Calculated properties

α-cristobalite SiO2(101) slab with single (Q3) silanols at a coverage of 4.9 nm⁻², surface O atom (bonded to H and Si, and to Hf of the adsorbate; level with the adsorbate-free surface's top heavy atom) beside the adsorbed product of the step O-HfI3* + H2S → O-HfI2(SH)* + HI (earlier: HfI4 binds at O-H and loses I as HI), surface coverage 0.61 nm⁻² by r2SCAN+rVV10 (remark: the product may have lower forms) -> bond length O-H 0.97 Å, bond length O-Si 1.68 Å, bond length O-Hf (to the adsorbate) 2.35 Å
monoclinic (P21/c) ZrO2 with Ce on 9.38% of the cation sites, stress-free, one quasi-random Zr29Ce3O64 cell by HSE06 on r2SCAN+rVV10 geometries (remark: not checked against measurements) -> highest filled level relative to the polar Pca21 phase's (aligned at the anions) -0.03 eV, lowest empty level relative to the polar Pca21 phase's (aligned at the anions) 0.10 eV
amorphous InGaZnO4 generated with a cooling rate of 3 K/ps, O atom (bonded to 1 In, 1 Ga and 2 Zn at 1.94 to 2.18 Å), sample 4, generated by quenching, no defect introduced by HSE06 on r2SCAN geometries (remark: such values missed their lab check; a learned potential made the glass) -> quadrupole coupling C_Q of ¹⁷O 3.38 MHz
the reaction CoI* → Co* + I* on Co/Si-terminated CoSi(100) by r2SCAN+rVV10//rev-vdW-DF2 (remark: the same calculation in rev-vdW-DF2 missed its lab check; the energy of spin polarization is rev-vdW-DF2's; the slab's lower magnetic state isn't used) -> activation barrier from the adsorbed reactant 0.96 eV
pristine W(110), surface W atom (bonded to 10 W, and to O of the adsorbate; 0.1 Å above the adsorbate-free surface's top heavy atom; one of 2 alike) beside reacted MoO2Cl2 (split into ClMoO2 (on W) and Cl (on W)), surface coverage 0.88 nm⁻² by r2SCAN on r2SCAN+rVV10 geometries (remark: other products may be lower) -> Bader charge of W (ground state) 0.49 e, Bader charge of W (with the core hole, counting its charge) -0.10 e, range of the initial-state W 4f7/2 shifts over the like atoms (highest less lowest) 0.21 eV
Si–O cleavage reaction Si(OH)3–OGa(OH)2(H2O) + F⁻ in water (gallium silicate cluster model), 3 extra explicit H2O, [etchant] = 1 M, associative pathway by B3LYP-D4/C-PCM (remark: this method missed its lab check; a lower path may exist; the metal has fewer neighbors than in many solids, so may react far more easily than its film; the metal may hold too few waters; forms with a further bridge, which can be much lower, were left out) -> Gibbs energy rise at 25 °C (between the two points that set ωB97M-V's barrier) 83.1 kJ/mol
gas-phase dissociative ionization e⁻ + Bi(OMe)2 → Bi(OMe)⁺ + OCH3 + 2 e⁻ by CCSD(T)//ωB97X-D3(BJ) (remark: not checked against measurements) -> thermochemical threshold energy at 0 K 9.80 eV
[CH3][N]1[Si]2[N]([CH3])[C]12[CH3] adsorbed on Ir(111) by optB88-vdW//rev-vdW-DF2 (remark: the same calculation in rev-vdW-DF2 missed its lab check) -> formation energy (against CH4(g), NH3(g), SiH4(g) and H2(g)) 1.08 eV